compound; case; method; shortest tin–sulfur distance [Å]
one tin atom on free-standing monolayer 1H-WS2 with a vacancy of one tungsten and three of its sulfur neighbours (cut from the upper face); where it lands from above; r2SCAN+rVV10; 2.87